{"compound": "IrSrSb2", "space_group": "Immm", "method": "r²SCAN+rVV10", "intensity reflection coefficient at 450 nm [%]": 42, "intensity reflection coefficient at 550 nm [%]": 43, "intensity reflection coefficient at 633 nm [%]": 42, "intensity reflection coefficient at 650 nm [%]": 42}
{"compound": "Ga2Ta2Hf", "space_group": "P4/mbm", "method": "r²SCAN", "intensity reflection coefficient at 450 nm [%]": 44, "intensity reflection coefficient at 550 nm [%]": 43, "intensity reflection coefficient at 633 nm [%]": 46, "intensity reflection coefficient at 650 nm [%]": 46}
{"compound": "Ga4LaNa", "space_group": "P-6m2", "method": "r²SCAN", "intensity reflection coefficient at 450 nm [%]": 62, "intensity reflection coefficient at 550 nm [%]": 62, "intensity reflection coefficient at 633 nm [%]": 64, "intensity reflection coefficient at 650 nm [%]": 63}
{"compound": "Y6BS5", "space_group": "C2/m", "method": "r²SCAN", "intensity reflection coefficient at 450 nm [%]": 19, "intensity reflection coefficient at 550 nm [%]": 26, "intensity reflection coefficient at 633 nm [%]": 34, "intensity reflection coefficient at 650 nm [%]": 35}
{"compound": "Al8Ir4V3", "space_group": "Pm-3m", "method": "r²SCAN", "intensity reflection coefficient at 450 nm [%]": 42, "intensity reflection coefficient at 550 nm [%]": 42, "intensity reflection coefficient at 633 nm [%]": 48, "intensity reflection coefficient at 650 nm [%]": 49}
{"compound": "PtMo2", "space_group": "I4_1/amd", "method": "r²SCAN", "intensity reflection coefficient at 450 nm [%]": 61, "intensity reflection coefficient at 550 nm [%]": 63, "intensity reflection coefficient at 633 nm [%]": 67, "intensity reflection coefficient at 650 nm [%]": 68}
{"compound": "ZnTaHf2", "space_group": "P4/mmm", "method": "r²SCAN", "intensity reflection coefficient at 450 nm [%]": 51, "intensity reflection coefficient at 550 nm [%]": 53, "intensity reflection coefficient at 633 nm [%]": 51, "intensity reflection coefficient at 650 nm [%]": 50}
{"compound": "IrRhSr2", "space_group": "Amm2", "method": "r²SCAN", "intensity reflection coefficient at 450 nm [%]": 43, "intensity reflection coefficient at 550 nm [%]": 43, "intensity reflection coefficient at 633 nm [%]": 42, "intensity reflection coefficient at 650 nm [%]": 41}
{"compound": "GaFe4", "space_group": "I4/m", "method": "r²SCAN", "intensity reflection coefficient at 450 nm [%]": 52, "intensity reflection coefficient at 550 nm [%]": 53, "intensity reflection coefficient at 633 nm [%]": 54, "intensity reflection coefficient at 650 nm [%]": 55}
{"compound": "Ti3In", "space_group": "I4/mmm", "method": "r²SCAN", "intensity reflection coefficient at 450 nm [%]": 53, "intensity reflection coefficient at 550 nm [%]": 55, "intensity reflection coefficient at 633 nm [%]": 57, "intensity reflection coefficient at 650 nm [%]": 58}
{"compound": "Y2Pd4GaAl3", "space_group": "P-4m2", "method": "r²SCAN", "intensity reflection coefficient at 450 nm [%]": 46, "intensity reflection coefficient at 550 nm [%]": 60, "intensity reflection coefficient at 633 nm [%]": 72, "intensity reflection coefficient at 650 nm [%]": 72}
{"compound": "ScTi2V", "space_group": "P4/mmm", "method": "r²SCAN", "intensity reflection coefficient at 450 nm [%]": 50, "intensity reflection coefficient at 550 nm [%]": 49, "intensity reflection coefficient at 633 nm [%]": 49, "intensity reflection coefficient at 650 nm [%]": 49}